Simulation summary

release of chd from adsorbed Ru(chd)(CO)3 to give adsorbed Ru(CO)3, with the chd staying adsorbed, on Ru(10-15), chd: 1,3-cyclohexadiene
functional: harmonic transition-state theory on optB88-vdW//rev-vdW-DF2
remark: the same calculation in rev-vdW-DF2 missed its lab check on barriers; the barrier may be far too high, as the path may not begin at the reactant's lowest pose; it probably has a faster way to split; DFT didn't follow the whole path
log10 of the forward rate constant in s⁻¹ at 200 °C: -0.2
log10 of the forward rate constant in s⁻¹ at 300 °C: 2.0
log10 of the forward rate constant in s⁻¹ at 400 °C: 3.5

c-[C(O)CCHCHCHCH]* + O* → c-[C(O)CCCHCHCH]* + OH* on Ir(100)
functional: harmonic transition-state theory on rev-vdW-DF2
remark: this method missed its lab check on barriers; the barrier may be too low, as DFT didn't follow the whole path
lg(k_f/s⁻¹) at 200 °C, site-normalised, unit coverages: 3.2
lg(k_f/s⁻¹) at 300 °C, site-normalised, unit coverages: 4.9
lg(k_f/s⁻¹) at 400 °C, site-normalised, unit coverages: 6.1
lg(k_rev/s⁻¹) at 300 °C, site-normalised, unit coverages: 3.6

scission of chemisorbed Ni(CH2CHCH) into adsorbed Ni and adsorbed CH2CHCH on Al-terminated NiAl(100)
functional: harmonic transition-state theory on rev-vdW-DF2
remark: this method missed its lab check on barriers
log10 of the forward rate constant in s⁻¹ at 200 °C: 8.5
log10 of the forward rate constant in s⁻¹ at 300 °C: 9.3
log10 of the forward rate constant in s⁻¹ at 400 °C: 9.9
lg(k_rev/s⁻¹) at 300 °C, site-normalised, unit coverages: 9.1

the reaction MoOF4* + H* → MoOF3* + HF* on Mo(110) precovered with 10.7 H per nm², 1.12 nm² cell
functional: harmonic transition-state theory on RPBE//rev-vdW-DF2
remark: the barrier may be too high, as the path starts above the reactants' lowest state; the barrier may be too low, as DFT didn't follow the whole path; may be too fast, as any rise to the separated fragments isn't counted
lg(k_f/s⁻¹) at 200 °C, site-normalised, unit coverages: -4.6
lg(k_f/s⁻¹) at 300 °C, site-normalised, unit coverages: -1.5
lg(k_f/s⁻¹) at 400 °C, site-normalised, unit coverages: 0.8

decomposition of chemisorbed or physisorbed CHCH2NH2 to surface-bound CCH2NH2 and H on Co/Si-terminated CoSi2(110)
functional: harmonic transition-state theory on RPBE//rev-vdW-DF2
remark: a much lower path may exist
log10 of the forward rate constant in s⁻¹ at 200 °C: -0.3
log10 of the forward rate constant in s⁻¹ at 300 °C: 2.2
log10 of the forward rate constant in s⁻¹ at 400 °C: 3.9
lg(k_rev/s⁻¹) at 300 °C, site-normalised, unit coverages: 7.2

Pt(C2H5)F5* dissociation into PtF5* and C2H5* on Pt(111)
functional: harmonic transition-state theory on RPBE//rev-vdW-DF2
remark: only an estimate, as no saddle converged
log10 of the forward rate constant in s⁻¹ at 200 °C: -8.2
log10 of the forward rate constant in s⁻¹ at 300 °C: -4.6
log10 of the forward rate constant in s⁻¹ at 400 °C: -2.1
lg(k_rev/s⁻¹) at 300 °C, site-normalised, unit coverages: -1.1

the reaction Sc(CH3NCH2)(N(CH3)2)2* → Sc(N(CH3)2)2* + CH3NCH2* on Sc/Si-terminated ScSi(010) (axes c < a < b)
functional: harmonic transition-state theory on optB88-vdW//rev-vdW-DF2
remark: the same calculation in rev-vdW-DF2 missed its lab check on barriers; further bonds break past the saddle
log10 of the forward rate constant in s⁻¹ at 200 °C: -5.0
log10 of the forward rate constant in s⁻¹ at 300 °C: -1.6
log10 of the forward rate constant in s⁻¹ at 400 °C: 0.7
lg(k_rev/s⁻¹) at 300 °C, site-normalised, unit coverages: 12.0

H-elimination step cyclo[C(CH2O)CHCHCHCH]* → cyclo[C(CHO)CHCHCHCH]* + H* on an Rh(100) slab
functional: harmonic transition-state theory on r²SCAN+rVV10//rev-vdW-DF2
remark: the same calculation in rev-vdW-DF2 missed its lab check on barriers
log10 of the forward rate constant in s⁻¹ at 200 °C: 6.7
log10 of the forward rate constant in s⁻¹ at 300 °C: 7.9
log10 of the forward rate constant in s⁻¹ at 400 °C: 8.8
lg(k_rev/s⁻¹) at 300 °C, site-normalised, unit coverages: 3.6

AlH(CH3)2* → AlH(CH3)* + CH3* step on a mixed Al/Co-terminated CoAl(110) slab carrying 6.6 co-adsorbed CO per nm², periodic surface cell of 0.91 square nanometres
functional: harmonic transition-state theory on RPBE//rev-vdW-DF2
remark: the layer rearranges into a higher form than its reference, and a lower one may exist
log10 of the forward rate constant in s⁻¹ at 200 °C: 3.7
log10 of the forward rate constant in s⁻¹ at 300 °C: 5.1
log10 of the forward rate constant in s⁻¹ at 400 °C: 6.1
lg(k_rev/s⁻¹) at 300 °C, site-normalised, unit coverages: 3.6
log10 of the probability of reaction per impinging gas molecule at 300 °C, provided the layer does not block it: -7.3

CoCl2(ad) → CoCl(ad) + Cl(ad) on Co/Si-terminated CoSi(100) precovered with 20.5 × 10¹⁴ Co atoms/cm², periodic surface cell of 1.17 square nanometres
functional: harmonic transition-state theory on rev-vdW-DF2
remark: this method missed its lab check on clean surfaces' barriers; it may split as it lands
log10 of the forward rate constant in s⁻¹ at 200 °C: 11.6
log10 of the forward rate constant in s⁻¹ at 300 °C: 11.8
log10 of the forward rate constant in s⁻¹ at 400 °C: 11.9

elementary step AlCl3* → AlCl2* + Cl* on the Al-terminated (110) surface of Al3Ta at a preadsorbed Al coverage of 17.2 nm⁻², periodic surface cell of 1.4 square nanometres
functional: harmonic transition-state theory on RPBE//rev-vdW-DF2
remark: the saddle has no imaginary mode on a rigid slab; may be too fast, as any rise to the separated fragments isn't counted
log10 of the forward rate constant in s⁻¹ at 200 °C: 10.0
log10 of the forward rate constant in s⁻¹ at 300 °C: 10.5
log10 of the forward rate constant in s⁻¹ at 400 °C: 10.8
log10 of the fraction of gas-phase collisions with the surface that lead to reaction at 300 °C: -2.2

reaction Cu(P(CH3)3)(Cp)* → Cu(P(CH3)3)* + (Cp)* on Al-terminated θ-CuAl2(001) precovered with 6.6 CH3 per nm², periodic surface cell of 1.83 square nanometres
functional: harmonic transition-state theory on RPBE//rev-vdW-DF2
remark: the surface itself rearranges; the saddle has no imaginary mode on a rigid slab; the layer rearranges into a higher form than its reference, and a lower one may exist; may be too fast, as any rise to the separated fragments isn't counted; the reactant is unbound in this method, so this means little
log10 of the forward rate constant in s⁻¹ at 200 °C: -14.4
log10 of the forward rate constant in s⁻¹ at 300 °C: -10.1
log10 of the forward rate constant in s⁻¹ at 400 °C: -7.1

CH3O_ads → HCHO_ads + H_ads on aluminum-terminated Ni2Al3(10-11)
functional: harmonic transition-state theory on rev-vdW-DF2
remark: this method missed its lab check on barriers; the saddle is mainly another motion than the bond's breaking
log10 of the forward rate constant in s⁻¹ at 200 °C: -2.7
log10 of the forward rate constant in s⁻¹ at 300 °C: 0.0
log10 of the forward rate constant in s⁻¹ at 400 °C: 2.0
lg(k_rev/s⁻¹) at 300 °C, site-normalised, unit coverages: 0.5

SiCl2CH3* dissociation to SiClCH3* and Cl* on C54-phase TiSi2(131) with mixed Si/Ti termination (indexed with a < b < c)
functional: harmonic transition-state theory on RPBE//rev-vdW-DF2
log10 of the forward rate constant in s⁻¹ at 200 °C: 12.2
log10 of the forward rate constant in s⁻¹ at 300 °C: 12.3
log10 of the forward rate constant in s⁻¹ at 400 °C: 12.4
lg(k_rev/s⁻¹) at 300 °C, site-normalised, unit coverages: 7.2

the reaction Ti(CH2)(CH3)Cp2* → Ti(CH3)Cp2* + CH2* on N/Ti-terminated TiN(100)
functional: harmonic transition-state theory on optB88-vdW//rev-vdW-DF2
remark: the same calculation in rev-vdW-DF2 missed its lab check on barriers; the barrier may be too low, as DFT didn't follow the whole path
log10 of the forward rate constant in s⁻¹ at 200 °C: 0.3
log10 of the forward rate constant in s⁻¹ at 300 °C: 2.6
log10 of the forward rate constant in s⁻¹ at 400 °C: 4.2
lg(k_rev/s⁻¹) at 300 °C, site-normalised, unit coverages: 4.4

reaction AlCpI* → Al(Cp)* + I* on Al-terminated D023-ZrAl3(110)
functional: harmonic transition-state theory on optB88-vdW//rev-vdW-DF2
remark: the same calculation in rev-vdW-DF2 missed its lab check on barriers
log10 of the forward rate constant in s⁻¹ at 200 °C: 12.3
log10 of the forward rate constant in s⁻¹ at 300 °C: 12.3
log10 of the forward rate constant in s⁻¹ at 400 °C: 12.4
lg(k_rev/s⁻¹) at 300 °C, site-normalised, unit coverages: 11.2

the reaction Si2H6* → SiH3SiH2* + H* on Ni/Si-terminated NiSi(010) (axes b < a < c)
functional: harmonic transition-state theory on optB88-vdW//rev-vdW-DF2
remark: the same calculation in rev-vdW-DF2 missed its lab check on barriers; an adsorbate has partly split; further bonds break past the saddle
log10 of the forward rate constant in s⁻¹ at 200 °C: 11.1
log10 of the forward rate constant in s⁻¹ at 300 °C: 11.5
log10 of the forward rate constant in s⁻¹ at 400 °C: 11.8

reaction Al(CH3)(Cp)* → Al(Cp)* + CH3* on Al/Cu-terminated η2-CuAl(001) (axes b < c < a)
functional: harmonic transition-state theory on r²SCAN+rVV10//rev-vdW-DF2
remark: the same calculation in rev-vdW-DF2 missed its lab check on barriers
log10 of the forward rate constant in s⁻¹ at 200 °C: 10.2
log10 of the forward rate constant in s⁻¹ at 300 °C: 10.9
log10 of the forward rate constant in s⁻¹ at 400 °C: 11.4
lg(k_rev/s⁻¹) at 300 °C, site-normalised, unit coverages: 9.8

AlI3* dissociation to AlI2* + I* on the Al/Sc termination of Al3Sc(111), Cp-precovered at 3.0 nm⁻², periodic surface cell of 2.03 square nanometres
functional: harmonic transition-state theory on RPBE//rev-vdW-DF2
remark: an adsorbed state may be short-lived; may include a further rebuilding of the surface; may be too fast, as any rise to the separated fragments isn't counted
log10 of the forward rate constant in s⁻¹ at 200 °C: 10.2
log10 of the forward rate constant in s⁻¹ at 300 °C: 10.6
log10 of the forward rate constant in s⁻¹ at 400 °C: 10.9

reaction Ru(dmbd)(CO)3* → Ru(dmbd)(CO)2* + CO* on Al-terminated RuAl(100) precovered with 6.2 CH3 per nm², 1.61 nm² cell, dmbd: 2,3-dimethylbutadiene
functional: harmonic transition-state theory on optB88-vdW//rev-vdW-DF2
remark: the same calculation in rev-vdW-DF2 missed its lab check on clean surfaces' barriers; the barrier may be too high, as the path starts above the reactants' lowest state; a lower path may have been missed; DFT didn't follow the whole path; may be too fast, as any rise to the separated fragments isn't counted
log10 of the forward rate constant in s⁻¹ at 200 °C: -2.6
log10 of the forward rate constant in s⁻¹ at 300 °C: -0.2
log10 of the forward rate constant in s⁻¹ at 400 °C: 1.5
log10 of the probability of reaction per impinging gas molecule at 300 °C, provided the layer does not block it: -11.3

reaction Al(iPr-amd)(CH3)2* → Al(iPr-amd)(CH3)* + CH3* on Co(0001), iPr-amd: N,N'-diisopropylacetamidinate
functional: harmonic transition-state theory on rev-vdW-DF2
remark: this method missed its lab check on barriers; no saddle, as the path falls straight to the products
log10 of the forward rate constant in s⁻¹ at 200 °C: 8.7
log10 of the forward rate constant in s⁻¹ at 300 °C: 8.8
log10 of the forward rate constant in s⁻¹ at 400 °C: 8.8
lg(k_rev/s⁻¹) at 300 °C, site-normalised, unit coverages: 2.7
log10 of the fraction of gas-phase collisions with the surface that lead to reaction at 300 °C: -0.7

cyclo[CH(SiH)CHCHCHCH]* → Cp(ads) + SiH* on the Si-terminated (110) surface of Mo5Si3
functional: harmonic transition-state theory on rev-vdW-DF2
remark: this method missed its lab check on barriers
log10 of the forward rate constant in s⁻¹ at 200 °C: 3.7
log10 of the forward rate constant in s⁻¹ at 300 °C: 5.3
log10 of the forward rate constant in s⁻¹ at 400 °C: 6.5
lg(k_rev/s⁻¹) at 300 °C, site-normalised, unit coverages: 6.9

the reaction MoF5* → MoF4* + F* on Si-terminated Mo3Si(110) precovered with 14.8 F per nm², 1.35 nm² cell
functional: harmonic transition-state theory on RPBE//rev-vdW-DF2
remark: the surface itself rearranges; an adsorbed state may be short-lived; the layer has a lower arrangement that the search missed; the layer rearranges into a higher form than its reference, and a lower one may exist; may include a further rebuilding of the surface; only an estimate, as no saddle converged; may be too fast, as any rise to the separated fragments isn't counted; the reactant is unbound in this method, so this means little
log10 of the forward rate constant in s⁻¹ at 200 °C: -15.0
log10 of the forward rate constant in s⁻¹ at 300 °C: -10.3
log10 of the forward rate constant in s⁻¹ at 400 °C: -7.0